{"compound": "Mg4PtAg", "space_group": "C2/m", "method": "DFT-r2SCAN", "nearest neighbours (Mg–Pt) [Å]": 2.72, "nearest neighbours (Mg–Ag) [Å]": 2.83}
{"compound": "Rb2NaPuBr6", "space_group": "P21/c", "method": "r2SCAN+U", "nearest neighbours (Pu–Br) [Å]": 2.88, "nearest neighbours (Na–Br) [Å]": 2.92, "nearest neighbours (Rb–Br) [Å]": 3.47}